r2SCAN+rVV10 predicts that tetragonal La₂ZnSnBi₃ [P-4m2, #115] has an electronic density of states N(E_F) with SO coupling of 0.35 per eV per atom.
Experiment gives Mn2V2O7 (thortveitite type, C2/m) a density of 3.8 g/cm³ (X-ray). r2SCAN+U gives alpha-Mn₂V₂O₇ a shear modulus of 34.3 GPa, a Young modulus of 90.8 GPa, a Poisson's ratio of 0.32, a density of 3.83 g cm⁻³, a bulk modulus −V(∂P/∂V) of 82.9 GPa and a universal anisotropic index of 0.41.
r2SCAN predicts that orthorhombic SrCu₃Al₂ [Cmcm, #63] has a D(E_F) of 0.41 per eV per atom.
r2SCAN gives monoclinic Sr₃Au₂Al₄ [C2/m, #12] a compression modulus of 50 GPa.
r2SCAN+U gives trigonal Ba₂Cu₂AlF₁₁ [P3₂, #145] a fluorine 2p occupation number per atom of 5.7 and a centre of gravity of the occupied F 2p states with respect to the top of the valence band of -2.42 eV.
r2SCAN+U+rVV10 shifted to the HSE06 gap gives trigonal Rb₃AgMn₂Br₈ [P-3m1, #164] a long-wavelength refractive index of 1.76, an ε_inf of 3.10, a n at 589 nm of 1.80, a Δn(λ → ∞) of 0.039, a birefringence Δn at 589 nm of 0.041 and an Abbe number of 27.
r2SCAN+rVV10 gives tetragonal AgPb₄O₄Cl [P4/n, #85] a VB1–VB2 splitting of 0.21 eV.
r2SCAN predicts that monoclinic RhIr₂Ga₈ [C2/m, #12] has an electronic density of states N(E_F) with SO coupling of 0.23 per eV per atom.
r2SCAN gives orthorhombic ThBrF₃ [Pnma, #62] a computed minimum direct band gap of 3.92 eV and a computed E_g (with SOC) of 3.85 eV.
r2SCAN predicts that hexagonal Sc₆CuAs₂ [P-62m, #189] has an intraband plasma frequency of 2.25 eV, an RMS Fermi velocity of 2.74 ×10⁵ m/s, a λ × ρ_0 of 27.4 ×10⁻¹⁶ Ω m², a minimum plasma energy ħω_p of 1.59 eV, a ħω_p (max) of 3.17 eV and a resistivity scaling figure of merit ρλ for the best axis of 14.0 ×10⁻¹⁶ Ω m².
r2SCAN gives orthorhombic Zr₆IrZn₅ [Cmmm, #65] an average Zr Bader charge of 1.25 e, an average Ir Bader charge of -2.38 e and an average Zn Bader charge of -1.02 e.
r2SCAN predicts that NdRh3Si2 [P6/mmm] has a lightness (L*) of 83, a CIELAB a* of -5, a colour coordinate b* of 19 and a CIELAB chroma C* of 19.
r2SCAN gives orthorhombic Zr₂MnNi₂ [Immm, #71] an abs(C_Q) for Mn of 58.4 MHz, a frequency of the uppermost Mn NQR line of 17.0 MHz, an electric field gradient V_zz at Ni of 3.69 ×10²¹ V/m², a quadrupole asymmetry parameter for nickel of 0.53, an abs(C_Q) for Ni of 14.4 MHz and a frequency of the uppermost Ni NQR line of 7.55 MHz.
r2SCAN predicts that CaY2AlN [P4/mmm] has a shear modulus of 65.4 GPa, a Young modulus of 155 GPa, a Poisson's ratio of 0.18, a density of 3.89 g cm⁻³, a bulk modulus −V(∂P/∂V) of 80.6 GPa and a universal anisotropic index of 0.06.
r2SCAN predicts that tetragonal TaAu₄Zn₅ [P4/mmm, #123] has a tantalum 5d occupation number per atom of 4.5, a normalized first moment of the occupied Ta 5d projected density of states about E_F of -2.12 eV, a gold 5d occupation number per atom of 9.8, a normalized first moment of the occupied Au 5d projected density of states about E_F of -5.16 eV, a zinc 3d occupation number per atom of 10 and a normalized first moment of the occupied Zn 3d projected density of states about E_F of -7.80 eV.
r2SCAN predicts that orthorhombic ScHf₆Zr [Amm2, #38] has a mean imaginary dielectric constant ε₂ due to interband transitions at wavelengths of 800 to 2500 nm of 34.
r2SCAN gives monoclinic Hf₃ZrPt₄ [Pm, #6] a lightness (L*) of 76, a CIELAB a* of -2, a colour coordinate b* of 4 and a CIELAB chroma C* of 4.
r2SCAN gives LaPd4Zn6 [P-6m2] a real part of the relative permittivity at 633 nm of -18 and an imaginary part of the relative permittivity at 633 nm of 9.7.
r2SCAN predicts that hexagonal Sc₄GaN₃ [P6₃/mmc, #194] has a mean Bader basin volume V_Bader of Sc of 9.6 Å^3, a mean Bader basin volume V_Bader of Ga of 27.0 Å^3 and a mean Bader basin volume V_Bader of N of 14.3 Å^3.
r2SCAN predicts that rhombohedral Sr₃Rh₂Cu [R-3c, #167] has an electric field gradient V_zz at Sr of 5.51 ×10²¹ V/m², a quadrupole asymmetry parameter for strontium of 0.10, an abs(C_Q) for Sr of 40.7 MHz, a frequency of the uppermost Sr NQR line of 6.77 MHz, an electric field gradient V_zz at Rh of -2.12 ×10²¹ V/m² and a quadrupole asymmetry parameter for rhodium of 0.00.
HSE06 gives orthorhombic ZnAlCrS₄ [Imma, #74] a computed minimum direct band gap of 2.66 eV.
r2SCAN gives monoclinic Cd₃SnS₂F₆ [C2/m, #12] an effective mass of electrons of 0.34 m₀.
r2SCAN+rVV10 predicts that trigonal Cs₂LaTa₆O₃Br₁₅ [P-31c, #163] has an abs(C_Q) for La of 51.8 MHz, a frequency of the uppermost La NQR line of 11.1 MHz, an electric field gradient V_zz at Ta of 30.4 ×10²¹ V/m², a quadrupole asymmetry parameter for tantalum of 0.47, an abs(C_Q) for Ta of 2330 MHz and a frequency of the uppermost Ta NQR line of 488 MHz.
r2SCAN+rVV10 gives monoclinic MgSb₂Se₄ [C2/m, #12] a VB1–VB2 splitting of 0.36 eV.